Calculated properties

- NbSrKSe4 (P21/m, #11): r2SCAN+rVV10 energy above the convex hull 21 meV/atom, E_coh 4.38 eV atom⁻¹, mass density 4.10 g/cm^3